First-principles data

Pnma NiGe(001) on Fm-3m Ni(100) by r2SCAN+rVV10 => work of separation 3.71 J/m², shortest distance across 2.27 Å, contact potential -0.46 eV
Pmn21 AgCd2GaS4(010) on R-3m TlErS2(0001) by r2SCAN+rVV10 => work of separation 0.31 J/m², shortest distance across 3.15 Å, interface dipole 1.16 eV
interface between MoN and GaSb(100) by r2SCAN with HSE06 band edges (remark: this method failed a lab check: a barrier's change between two contacts on one III–V crystal; this method failed a lab check: a barrier's change between two nitrides or other such compounds on Si or Ge) => electron barrier 0.39 eV, hole barrier 0.15 eV
hexagonal Ti2AlN(0001) contact to orthorhombic BaCO3(100) by r2SCAN+rVV10 with HSE06 band edges (remark: this method failed a lab check: a barrier's change between two metals on one substrate) => electron barrier 2.05 eV, hole barrier 4.22 eV